DFT results

bond-breaking step HCOOH* → HCOO* + hydrogen adatom on rhodium (111) with a preadsorbed CO density of 9.9 nm⁻², 1.01 nm² cell by r2SCAN+rVV10//rev-vdW-DF2 (remark: the same calculation in rev-vdW-DF2 missed its lab check on clean surfaces' barriers; the barrier may be too high, as the path starts above the reactants' lowest state; any barrier to entering the layer is left out; the slab's lower magnetic state isn't used) -> energy of the activated complex relative to the reactant in the gas phase -0.16 eV
adsorbate-free W (110) facet, surface W atom (bonded to 10 W, and to B and 2 Cl of the adsorbate; 0.2 Å above the adsorbate-free surface's top heavy atom) beside reacted BCl3 (split into BCl (on W) and 2 × Cl (on W)), coverage 0.88 per nm² by RPBE ΔSCF on r2SCAN+rVV10 geometries (remark: its lab check passed, but had no case like this; other products may be lower) -> E_B(W 4f7/2) (E_F = 0, calibrated to one experimental line) 31.51 eV, W 4f7/2 binding energy shift relative to the substrate peak 0.11 eV
c-In2O3, substitutional silver on the indium site (AgIn), charge 0, on the In site with 6 O at 2.13 to 2.23 Å, atom: In with 6 O at 2.06 to 2.25 Å, 3.9 Å from the defect by DFT-r2SCAN -> ground-state partial charge on indium from Bader analysis 1.93 e, shift in the QTAIM atomic charge of In from its value in the defect-free crystal 0.00 e
gas-phase reaction B(OEt)3 → B(OEt)2 + OEt by PBE0-D3(BJ) -> r(B-O), leaving ligand, reactant geometry 1.364 angstrom, summed Wiberg-Mayer bond order to the departing ligand 1.07, reciprocal of the compliance constant of the bond that breaks 605 N/m, sum of Bader atomic charges over the leaving ligand in the reactant -0.79 e, D_e to unrelaxed fragments 567 kJ/mol
Ge:Te (Fd-3m, [Te] = 6.8×10²⁰ cm⁻³, 1.56% of Ge sites), periodic array of neutral dopants, at the undoped r2SCAN lattice, no spin-orbit coupling, conduction band edge taken at L by HSE06 on r2SCAN geometries (remark: not checked against measurements) -> number of conduction-band electrons per donor 2
clean α-Al2O3(0001) surface, surface Al atom (bonded to 5 O; 1.5 Å below the adsorbate-free surface's top heavy atom) beside reacted CF2 (split into CF (on Al and O) and F (on Al)), coverage 0.73 per nm² by PBEsol ΔSCF on r2SCAN+rVV10 geometries (remark: its lab check passed, but had no case like this; other products may be lower) -> Al 2p3/2 binding energy shift relative to the substrate peak 0.35 eV
amorphous mixed oxide of indium, gallium and zinc in the atomic proportions 2:3:1, O atom (bonded to 1 In and 2 Ga; 2.76 Å from the defect) at an O vacancy holding one H (charge +1; as H on metal; the missing O was bonded to 1 In and 2 Ga; nearest metals Ga at 1.7 Å, In at 2.0 Å, Ga at 2.8 Å, Ga at 2.9 Å and Ga at 3.3 Å) by HSE06 on r2SCAN geometries (remark: such values missed their lab check; a learned potential made the glass) -> C_Q(¹⁷O) 4.99 MHz
H loss from cyclo[C(CH2)CHCHCHCH]* to the surface, giving cyclo[C(CH)CHCHCHCH]* + H*, on Ir(211) by RPBE//rev-vdW-DF2 (remark: not checked against measurements) -> reaction energy with each species adsorbed separately 0.29 eV
the aqueous cleavage of the Si-Si bond of Si(SiH3)F2-SiH3 (a cluster model of silicon) by HF with acetic acid, 3 further explicit waters, etchant at 1 mol/L, its parts already together, associative path by ωB97M-V/SMD//B3LYP-D4 (remark: this method missed its lab check; no saddle was found, so a constrained structure stands in for it) -> ΔG‡ of TS2 (Si–Si scission, 25 °C) measured from the separated reactants 73.0 kJ/mol
hydroxylated wurtzite ZnO(0001) with a bridging OH density of 5.6 × 10¹⁴ cm⁻², C atom (bonded to 3 H and C) of intact adsorbed acetic acid, coverage 0.92 per nm² by PBEsol ΔSCF on r2SCAN+rVV10 geometries (remark: the slab has an unscreened polarization field; the slab's own field lowers the top's lines by roughly 0.2 eV against the substrate's; at best metastable, as a reacted form is lower; a bond of the surface opens) -> C 1s core-level binding energy (CLBE, from the surface's pre-adsorption vacuum level, aligned to one measured peak) 288.09 eV
Ca2Pd2In in C2/c, no. 15, r2SCAN structure, axes b < c < a by r2SCAN + SOC + Boltzmann transport with a constant mean free path (remark: not checked against measurements) -> [ρ(B) − ρ(0)]/ρ(0) (orbital, B ⊥ J, mean of three axes, Bλ = 100 T nm) 3.0 %, [ρ(B) − ρ(0)]/ρ(0) (orbital, B ⊥ J, mean of three axes, Bλ = 1000 T nm) 56 %, longitudinal Lorentz-force magnetoresistance Δρ/ρ_0 (three-axis mean, B × mean free path = 100 T nm) 1.7 %, longitudinal Lorentz-force magnetoresistance Δρ/ρ_0 (three-axis mean, B × mean free path = 1000 T nm) 31 %
B20-structured CoSi(001) / TiN(111) (N-terminated) coincidence interface containing interstitial O, one solute atom per 1.15 nm², matched at 6:15 surface cells, rotated by 0°, TiN strained by 1.5% and -2.4% by DFT-PBEsol (remark: not checked against measurements; an idealized interface, with no sites tried inside the TiN; the interface was relaxed in a higher electronic state) -> segregation energy of the most favorable segregation site, with respect to an interstitial site in bulk CoSi (negative for binding) -2.96 eV
gas-phase dissociation AlCl3(PMe3) → AlCl3 + PMe3 by PBE0-D3(BJ)//ωB97X-D3(BJ) (remark: not checked against measurements) -> bond dissociation energy at 0 K 1.71 eV
zinc-blende SiGe, complex of the silicon vacancy and substitutional boron on the silicon site (VSi–BSi), an ordered alloy, charge -1, spin 1, about Cs symmetry, nucleus: Si with 4 Ge at 2.40 to 2.42 Å, 2.42 Å from the atom with the most spin, mean of 2 alike by r2SCAN on HSE06 geometries -> N↑ − N↓ in the atom's Voronoi cell 0.056 electrons
fragmentation of surface-bound CHCHC into surface-bound C2H2 and a carbon adatom on the (001) face of beta-Mo2N terminated by molybdenum and nitrogen by RPBE//rev-vdW-DF2 (remark: the surface itself rearranges) -> activation energy (E_a) relative to the adsorbed reactant state 0.68 eV
gaseous GaMePh⁻, singlet, anion of: methyl(phenyl)gallium by ωB97X-D3(BJ) -> Hirshfeld charge on Ga -0.15 e, net Hirshfeld charge on the Me ligand -0.37 e, Hirshfeld charge on the phenyl ligand -0.49 e
WO2Cl2 adsorbate on the silicon-terminated (112) face of tetragonal-phase WSi2 by optB88-vdW//rev-vdW-DF2 (remark: the same calculation in rev-vdW-DF2 missed its lab check on binding energies) -> Gibbs adsorption energy within the harmonic approximation at 200 °C and 10 Pa -1.54 eV, Gibbs adsorption energy within the harmonic approximation at 300 °C and 10 Pa -1.26 eV, Gibbs adsorption energy within the harmonic approximation at 400 °C and 10 Pa -0.97 eV
tetragonal (P42/nmc) HfO2 with Y on 6.25% of the cation sites and F on 3.12% of the anion sites, stress-free, one quasi-random Hf30Y2O62F2 cell by DFT (LDA) (remark: the same calculation in r2SCAN+rVV10 missed its lab check; the cell is held, and may deform if free) -> ⟨ε^S⟩, static relative permittivity 45.5, smallest principal component of the clamped static dielectric tensor 19.7, middle principal static relative permittivity at fixed strain 56.8, largest principal low-frequency dielectric constant, clamped (fixed strain) 59.9
monoclinic HfO2 in P21/c, no. 14, substitutional phosphorus on the hafnium site (PHf), net spin 0 μB at charge +1 and 1 μB at charge 0, in a metastable form at charge +1 by DFT-r2SCAN (remark: one charge is never the lowest (negative U); the carrier changes its orbital on the way; one vibration describes it poorly; the host also self-traps holes; such barriers missed their lab check, and real ones can be far lower) -> hole capture barrier E_b (classical, CCD, initial charge state q = 0) 0.00 eV
Si (001) (2×1 phase, H-capped elsewhere), band of the antisymmetric Ge-H stretch of GeH3 bonded to Ge (4 modes per cell) at the reacting site after the step Ge2H6(g) → GeH3* + GeH3* (at the two atoms of one dimer (bare Ge and bare Ge)), 2.4 nm² cell by DFT-PBEsol (remark: not checked against measurements; the product may have lower forms; rough, from few k-points) -> IR intensity per cell summed over both in-plane directions 520 km/mol
aqueous conversion of [TiCl(OH)4(H2O)]⁻ (octahedral, singlet) to [TiOCl(OH)2]⁻ (tetrahedral, singlet), balanced by liquid water by ωB97M-V/SMD//B3LYP-D4 with 12 explicit outer waters and a learned potential's vibrations (remark: not checked against measurements; unsure by about 10 kJ/mol) -> standard Gibbs free energy change at 25 °C 19.0 kJ/mol
amorphous mixed oxide of indium, gallium and zinc in the atomic proportions 2:1:3, 12 Ga atoms, defect-free, quenched sample 1 by HSE06 on r2SCAN geometries (remark: such values missed their lab check; a learned potential made the glass) -> all-site mean magnitude of C_Q (eQV_zz/h) for ⁷¹Ga 15.6 MHz, ⟨abs(C_Q)⟩ of ⁷¹Ga over the 6 sites with 4 Ga–O bonds each 13.8 MHz, ⟨abs(C_Q)⟩ of ⁷¹Ga over the 6 sites with 5 Ga–O bonds each 17.4 MHz
amorphous mixed oxide of indium, gallium and zinc in the atomic proportions 1:1:4, Zn atom (bonded to 4 O at 1.92 to 1.97 Å), defect-free, quenched sample 2 by r2SCAN with semicore states (remark: such values missed their lab check; a learned potential made the glass) -> ⁶⁷Zn quadrupole coupling constant (C_Q) -15.7 MHz
amorphous InGaZnO4, In atom (with a share of the trapped electrons; neighbours O at 2.06, 2.10, 2.20 and 2.35 Å; nearest metal Ga at 2.63 Å; 2.16 Å from the defect) at an O vacancy (charge 0; the missing O was bonded to 1 In and 2 Ga; nearest metals Ga at 1.9 Å, In at 2.2 Å, Ga at 3.0 Å, In at 3.0 Å and Zn at 3.5 Å) by HSE06 on r2SCAN geometries (remark: such values missed their lab check, which had only other elements; a learned potential made the glass; includes a lasting rearrangement of the glass) -> ¹¹⁵In C_Q 343 MHz, η_Q 0.35